Sn3SSe5, 2D sheet / GGA-PBE / mh* (harmonic average over directions) 0.409 mₑ
Ruddlesden–Popper Ba3Sn2O7 / GGA-PBE (remark: doubtful) / mh* (harmonic average over directions) 1.488 mₑ
CaNb2O6 (space group P42/mnm), -3.6% biaxial strain in the (001) plane / GGA-PBE / mh* (harmonic average over directions) 2.260 mₑ
MgZn4O5 (space group I-4m2) / r²SCAN / mh* (harmonic average over directions) 0.769 mₑ
GeFCl (space group No. 129) / r²SCAN (remark: doubtful) / mh* (harmonic average over directions) 0.786 mₑ
SnC2O6 (space group No. 5) / GGA-PBEsol / mh* (harmonic average over directions) 2.034 mₑ
ScNiP (space group No. 216) / GGA-PBEsol / mh* (harmonic average over directions) 0.330 mₑ
anhydrite (calcium sulfate) (space group No. 63), -0.8% (001) biaxial strain / GGA-PBEsol / mh* (harmonic average over directions) 3.441 mₑ / energy difference ΔE with respect to the unstrained lattice 1.177 meV per atom / average in-plane normal stress (+ tensile, − compressive) -1.380 GPa
Ba2HfTiO6 (space group P4/mmm), at 8 GPa / vdW-DF (remark: doubtful) / mh* (harmonic average over directions) 1.294 mₑ
ordered Mg0.125Zn0.875O (space group No. 156) / GGA-PBEsol / mh* (harmonic average over directions) 0.568 mₑ
La5YO9 (space group R3), +3.6% biaxial strain in the (0001) plane / GGA-PBE / mh* (harmonic average over directions) 2.071 mₑ / energy difference ΔE with respect to the unstrained lattice 26.03 meV per atom / average in-plane normal stress (+ tensile, − compressive) 6.822 GPa
TaNbO5 (space group Pmn21), +1.5% biaxial strain in the (001) plane / GGA-PBEsol / mh* (harmonic average over directions) 2.083 mₑ / energy difference ΔE with respect to the unstrained lattice 5.579 meV per atom / average in-plane normal stress (+ tensile, − compressive) 4.175 GPa
ordered Sn0.5Si0.5O2 (space group No. 22) / PBE+D3(BJ) (remark: doubtful) / mh* (harmonic average over directions) 2.174 mₑ
ScCu2InO4 (space group No. 10) / PBE+U (remark: doubtful) / mh* (harmonic average over directions) 2.946 mₑ
ZrSi2O6 (space group No. 5), -2% uniaxial deformation along [100] / GLLB-SC (remark: doubtful) / mh* (harmonic average over directions) 5.136 mₑ
ordered Hf0.75Zr0.25O2 (space group No. 111) / LDA (remark: doubtful) / mh* (harmonic average over directions) 1.440 mₑ
ScIn2GaO6 (space group No. 146) / WC (remark: doubtful) / mh* (harmonic average over directions) 1.709 mₑ
GeF2 (germanium difluoride) (space group No. 19) / r²SCAN / mh* (harmonic average over directions) 1.653 mₑ
HfZrS4 (space group Pc), on the lattice of HfTiS4 / SCAN / mh* (harmonic average over directions) 0.464 mₑ
SrHfO3 (space group P63/mmc) / AM05 / mh* (harmonic average over directions) 1.596 mₑ
MgCdZn2Te4 (space group Pm) / GLLB-SC / mh* (harmonic average over directions) 0.298 mₑ
LuInGa2O6 (space group Cm) / WC (remark: doubtful) / mh* (harmonic average over directions) 1.334 mₑ
1:2 ordered perovskite barium magnesium niobate, -2.4% uniaxial deformation along [0001] / r²SCAN / mh* (harmonic average over directions) 1.362 mₑ / energy difference ΔE with respect to the unstrained lattice 6.693 meV per atom / uniaxial stress (tension positive) -6.326 GPa
Zn3MoN4 (space group P21) / GGA-PBEsol / mh* (harmonic average over directions) 0.761 mₑ / relative energy E_rel (reference: Pmn21 ordering) 147.1 meV per atom